When cubic spinel zinc indate is calculated with G0W0 from r²SCAN, the calculated smallest vertical QP gap minus fundamental QP gap (G₀W₀ without e–h interaction) is 0.04 eV.

When RbNaSe₂O₇ (space group P1̄) is calculated with G0W0 from r²SCAN, the calculated smallest vertical QP gap minus fundamental QP gap (G₀W₀ without e–h interaction) is 0.05 eV.

We ran G0W0 from r²SCAN on beta-trisilicon tetranitride and found that its calculated smallest vertical QP gap minus fundamental QP gap (G₀W₀ without e–h interaction) is 0.23 eV.

When RbYBr₄ (space group C2/c) is calculated with G0W0 from r²SCAN, the calculated smallest vertical QP gap minus fundamental QP gap (G₀W₀ without e–h interaction) is 0.06 eV.

We ran G0W0 from r²SCAN on anti-K2NiF4-type Ca₄Bi₂O and found that its calculated smallest vertical QP gap minus fundamental QP gap (G₀W₀ without e–h interaction) is 0.25 eV.

When orthorhombic SiP2 (space group Pbam) is calculated with G0W0 from r²SCAN, the calculated smallest vertical QP gap minus fundamental QP gap (G₀W₀ without e–h interaction) is 0.00 eV.

When rutile titanium(IV) oxide is calculated with G0W0 from r²SCAN, the calculated smallest vertical QP gap minus fundamental QP gap (G₀W₀ without e–h interaction) is 0.00 eV.

When chernovite (yttrium orthoarsenate) is calculated with G0W0 from r²SCAN, the calculated smallest vertical QP gap minus fundamental QP gap (G₀W₀ without e–h interaction) is 0.00 eV.

When zinc borate phosphate (Zn₃(BO₃)(PO₄)) (space group Pna2₁) is calculated with G0W0 from r²SCAN, the calculated smallest vertical QP gap minus fundamental QP gap (G₀W₀ without e–h interaction) is 0.21 eV.

When orthorhombic dibarium silicate (space group Pnma) is calculated with G0W0 from r²SCAN, the calculated smallest vertical QP gap minus fundamental QP gap (G₀W₀ without e–h interaction) is 0.00 eV.

When Ca₃BN₃ (space group P4/mmm) is calculated with G0W0 from r²SCAN, the calculated smallest vertical QP gap minus fundamental QP gap (G₀W₀ without e–h interaction) is 0.01 eV.

When RbSbB₂O₆ (space group Pmn2₁) is calculated with G0W0 from r²SCAN, the calculated smallest vertical QP gap minus fundamental QP gap (G₀W₀ without e–h interaction) is 0.47 eV.

We ran G0W0 from r²SCAN on ordered Cd₀.₂₅Zn₀.₇₅S (space group P4̄3m) and found that its calculated smallest vertical QP gap minus fundamental QP gap (G₀W₀ without e–h interaction) is 0.00 eV.

When C₆H₈N₄S (space group C2/c) is calculated with G0W0 from r²SCAN, the calculated smallest vertical QP gap minus fundamental QP gap (G₀W₀ without e–h interaction) is 0.03 eV.

We ran G0W0 from r²SCAN on ZnGa₂SiAs₄ (space group I4̄2m) and found that its calculated smallest vertical QP gap minus fundamental QP gap (G₀W₀ without e–h interaction) is 0.00 eV.

When kesterite Ag₂ZnSnTe₄ is calculated with G0W0 from r²SCAN, the calculated smallest vertical QP gap minus fundamental QP gap (G₀W₀ without e–h interaction) is 0.00 eV.